DFT results

At the r²SCAN level, HfMnIr2 in P4/mmm shows a volume scaling exponent of the magnetic moment of 0.52 and a B of 220 GPa.

At the r2SCAN+U level, FeAl₂F₉ in P-3m1, no. 164 shows a volume scaling exponent of the magnetic moment of 0.01 and a B of 128 GPa.

According to r²SCAN, VCrRuAl in F-43m, no. 216 has a volume scaling exponent of the magnetic moment of 1.55 and a B of 184 GPa.

According to r2SCAN+rVV10, TiNb₂Se₂S₄ in R3m, no. 160 has a volume scaling exponent of the magnetic moment of 0.46 and a B of 35.8 GPa.

According to r²SCAN, Ta₂WFe in P4/mmm, no. 123 has a volume scaling exponent of the magnetic moment of 2.89 and a B of 222 GPa.

At the r²SCAN level, TaVCo₂ in P4/mmm, no. 123 shows a volume scaling exponent of the magnetic moment of 0.69 and a B of 208 GPa.

According to r²SCAN, MnPd₆In in P4/mmm, no. 123 has a volume scaling exponent of the magnetic moment of 0.46 and a B of 161 GPa.

At the r²SCAN level, ScCrRh₂ in P4/mmm, no. 123 shows a volume scaling exponent of the magnetic moment of 0.50 and a B of 164 GPa.

At the r²SCAN level, La₅YMg₆ in Cmmm, no. 65 shows a volume scaling exponent of the magnetic moment of 3.52 and a B of 35.0 GPa.

According to r²SCAN, Ta₄Ru₅Sn in P4/mmm, no. 123 has a volume scaling exponent of the magnetic moment of 2.78 and a B of 240 GPa.

At the r²SCAN level, La₇Ge₃ in P6₃mc, no. 186 shows a volume scaling exponent of the magnetic moment of 1.73 and a B of 41.1 GPa.

According to r²SCAN, La₂MnZnN in P4/mmm, no. 123 has a volume scaling exponent of the magnetic moment of 0.51 and a B of 78.8 GPa.

At the r²SCAN level, LaFeAl in C2/m, no. 12 shows a volume scaling exponent of the magnetic moment of 0.89 and a B of 53.5 GPa.

At the r2SCAN+rVV10 level, LaZrTe₃ in C2/m, no. 12 shows a volume scaling exponent of the magnetic moment of 0.55 and a B of 48.2 GPa.

According to r2SCAN+U, Zn₂NiO₄ in Imma, no. 74 has a volume scaling exponent of the magnetic moment of 3.22 and a B of 176 GPa.

At the r²SCAN level, Ta₅VMn₄ in P4/mmm, no. 123 shows a volume scaling exponent of the magnetic moment of 12.3 and a B of 232 GPa.